{"formula": "orthorhombic BaCu2P4 (barium copper phosphide)", "sg": "Fddd", "case": "(010) surface, film thickness 7.5 Å", "xc": "PET-OMAD-S (machine-learned potential)", "surface formation energy [J m⁻²]": 0.70}
{"formula": "orthorhombic TaNb2Mo3 intermetallic", "sg": "Pmma", "case": "(001) surface, film thickness 9.6 Å", "xc": "r2SCAN meta-GGA", "surface formation energy [J m⁻²]": 3.50}
{"formula": "InAl2Sb3", "sg": "C2", "case": "(100) surface, 20.0 Å film", "xc": "MS-PBEl", "remark": "doubtful: it includes the strain energy of another functional's geometry", "surface formation energy [J m⁻²]": 0.49}
{"formula": "trigonal Ti2HfSiC4(11-20) surface", "sg": "P3m1", "case": "film thickness 6.7 Å", "xc": "r²SCAN+rVV10", "remark": "doubtful: it includes the strain energy of another functional's geometry", "surface formation energy [J m⁻²]": 2.14}
{"formula": "orthorhombic MoRuAl4 intermetallic", "sg": "Cmmm", "case": "(010) surface, film thickness 16.9 Å", "xc": "r2SCAN meta-GGA", "remark": "doubtful: it includes the strain energy of another functional's geometry", "surface formation energy [J m⁻²]": 1.04}
{"formula": "Ta2NiSi2", "sg": "C2/m", "case": "(001) surface, 8.0 Å film", "xc": "HSE06 hybrid DFT", "remark": "doubtful: it includes the strain energy of another functional's geometry", "surface formation energy [J m⁻²]": 2.70}
{"formula": "Ni2AuSn", "sg": "I4/mmm", "case": "(101) surface, 4.4 Å film", "xc": "DFT (PBEsol)", "surface formation energy [J m⁻²]": 1.17}
{"formula": "cubic FrTlCl3 (francium thallium chloride)", "sg": "Fm-3m", "case": "(110) surface, film thickness 15.6 Å", "xc": "HISS", "remark": "doubtful: it includes the strain energy of another functional's geometry", "surface formation energy [J m⁻²]": 0.11}
{"formula": "trigonal K2AgCoH6 (potassium silver cobalt hydride)", "sg": "P-3m1", "case": "(11-20) surface, film thickness 8.4 Å", "xc": "r²SCAN+rVV10", "surface formation energy [J m⁻²]": 0.47}
{"formula": "Ta4Co5", "sg": "I4/mmm", "case": "(100) surface, 12.0 Å film", "xc": "DFT (PBEsol)", "surface formation energy [J m⁻²]": 3.36}
{"formula": "tetragonal Cs2MgI4 (cesium magnesium iodide)", "sg": "I4/mmm", "case": "(100) surface, film thickness 14.5 Å", "xc": "HSE03", "remark": "doubtful: it includes the strain energy of another functional's geometry", "surface formation energy [J m⁻²]": 0.10}
{"formula": "rhombohedral Ru2Ir2Co intermetallic", "sg": "R3m", "case": "(11-20) surface, film thickness 5.3 Å", "xc": "DFT (PBEsol)", "surface formation energy [J m⁻²]": 3.23}
{"formula": "cubic BeO (beryllium oxide)", "sg": "F-43m", "case": "(110) surface, film thickness 8.1 Å", "xc": "LAK", "remark": "doubtful: it includes the strain energy of another functional's geometry", "surface formation energy [J m⁻²]": 1.60}
{"formula": "Ta2Ni3", "sg": "P4/nmm", "case": "(110) surface, 8.9 Å film", "xc": "MACE-MPA-0 (machine-learned potential)", "surface formation energy [J m⁻²]": 1.97}
{"formula": "orthorhombic RuWO5 (ruthenium tungsten oxide)", "sg": "Pmma", "case": "(100) surface, film thickness 5.8 Å", "xc": "r2SCAN meta-GGA", "surface formation energy [J m⁻²]": 1.08}
{"formula": "tetragonal CaNi4Ge6 (calcium nickel germanide)", "sg": "I-42m", "case": "(001) surface, film thickness 13.1 Å", "xc": "DFT (PBEsol)", "surface formation energy [J m⁻²]": 0.80}
{"formula": "hexagonal YCu3Ga2 intermetallic", "sg": "P6_3/mmc", "case": "(10-10) surface, film thickness 3.5 Å", "xc": "r2SCAN meta-GGA", "surface formation energy [J m⁻²]": 1.46}
{"formula": "monoclinic ordered Mg0.2Cd0.8Se0.4Te0.6(010) surface", "sg": "Cm", "case": "film thickness 6.7 Å", "xc": "HISS", "remark": "doubtful: it includes the strain energy of another functional's geometry", "surface formation energy [J m⁻²]": 0.34}
{"formula": "SnS", "sg": "P4/nmm", "case": "(001) surface, 11.8 Å film", "xc": "HSE06 hybrid DFT", "remark": "doubtful: it includes the strain energy of another functional's geometry", "surface formation energy [J m⁻²]": -0.10}
{"formula": "orthorhombic ScZnIn2 intermetallic", "sg": "Cmcm", "case": "(001) surface, film thickness 9.9 Å", "xc": "PET-OMat-S (machine-learned potential)", "surface formation energy [J m⁻²]": 0.63}
{"formula": "tetragonal Mg2YAu2 intermetallic", "sg": "I4/mmm", "case": "(100) surface, film thickness 8.1 Å", "xc": "DFT (PBEsol)", "surface formation energy [J m⁻²]": 1.03}
{"formula": "rhombohedral ScPt2Zn2Ga2 intermetallic", "sg": "R-3m", "case": "(0001) surface, film thickness 6.9 Å", "xc": "DFT-LDA", "remark": "doubtful: it includes the strain energy of another functional's geometry", "surface formation energy [J m⁻²]": 1.53}
{"formula": "tetragonal CrCo5Al4 intermetallic", "sg": "P4/mmm", "case": "(101) surface, film thickness 11.1 Å", "xc": "r2SCAN meta-GGA", "remark": "doubtful: it includes the strain energy of another functional's geometry", "surface formation energy [J m⁻²]": 2.94}
{"formula": "monoclinic Zn2WO4 (zinc tungsten oxide)", "sg": "C2/c", "case": "(001) surface, film thickness 4.3 Å", "xc": "SOGGA", "remark": "doubtful: it includes the strain energy of another functional's geometry", "surface formation energy [J m⁻²]": 0.85}